Task: estimate the HSE06 ΔSCF on r2SCAN+rVV10 geometries result for a C atom (in C12H10Co2O6; bonded to O and Co; one of 4 alike) of reacted dicobalt hexacarbonyl tert-butylacetylene (rearranged) on HfO2(-111) (monoclinic, clean surface) (coverage 0.76 per nm²) (remark: not checked against measurements; other products may be lower; less sure, as electrons probably drifted into a level that the hole pulls down).
Answer: core-level C 1s binding-energy shift (relative to C bonded to O and Co in gaseous CCTBA, a mean over 6 such atoms) 0.45 eV